First-principles data

* orthorhombic Ge3Si7 (No. 44), biaxial ε_∥ = +1.5%, (001) plane: GFN1-xTB (tight binding) harmonic average of the effective mass of holes over crystal directions 0.240 m_0, E_strain 3.746 meV atom⁻¹, avg. in-plane stress (+ = tension) 1.727 GPa